crystal & symmetry & system & method & result \\
\hline
AlN & P6$_3$mc & hexagonal wurtzite, stretched by the same strain along both axes in (11-20), thickness unconstrained & DFT-PBEsol & mean in-plane true stress (at 12% biaxial strain) 36.6 GPa; mean in-plane true stress (at 14% biaxial strain) 39.1 GPa; mean in-plane true stress (at 16% biaxial strain) 40.2 GPa; mean in-plane true stress (at 17% biaxial strain) 40.2 GPa; mean in-plane true stress (at 18% biaxial strain) 39.8 GPa \\
GaAs & F-43m & biaxial tension, ε$_{xx}$ = ε$_{yy}$, σ$_{zz}$ = 0, z ⊥ (111) & DFT-PBEsol & mean in-plane true stress (at 12% biaxial strain) 10.9 GPa; mean in-plane true stress (at 14% biaxial strain) 11.6 GPa; mean in-plane true stress (at 16% biaxial strain) 12.0 GPa; mean in-plane true stress (at 18% biaxial strain) 12.3 GPa; mean in-plane true stress (at 20% biaxial strain) 12.3 GPa; mean in-plane true stress (at 22% biaxial strain) 12.3 GPa \\